formula & space group & system & theory & result \\
\hline
La$_{3}$Pt$_{2}$NiZnSn$_{2}$ & Amm2 & (010) surface plane, 12.9 Å film & r²SCAN & calculated energy gap 0.00 eV \\
PdCu$_{4}$In & F-43m & substitutional Zn impurity at the Cu site (Zn$_\text{Cu}$), 1 in 16 & HISS & DOS within ~0.4 eV of E$_{F}$ 0.257 states/eV per atom \\